We ran hybrid DFT (HSE06) on CuHg2BSe2S2 (P1, triclinic) (remark: doubtful: it includes the strain energy of another functional's geometry) and found that its energy of mixing from CuHg2BS4 and CuHg2BSe4 in the I-4 structure is 0.751 meV/atom.